First-principles data

Formula & Space group & System & Method & Remark & Huang–Rhys factor S for relaxation in charge state 0 from the geometry of charge state -1 & ħΩ (charge 0, 0/-1 configuration coordinate) [meV] & Huang–Rhys factor S for relaxation in charge state -1 from the geometry of charge state 0 & ħΩ (charge -1, 0/-1 configuration coordinate) [meV] & Emission bandwidth at 0 K for hole capture by a center of charge -1 [eV] \\
\hline
α-quartz SiO₂ & No. 154 & silicon vacancy defect complexed with a phosphorus-on-silicon substitution, overall spin moment 1 μB when the defect charge is 0, 0 μB when it is -1, metastable arrangement when it is -1 & HSE & one vibration describes it poorly; such values missed their lab check & 59 & 30 & 49 & 44 & 0.63 \\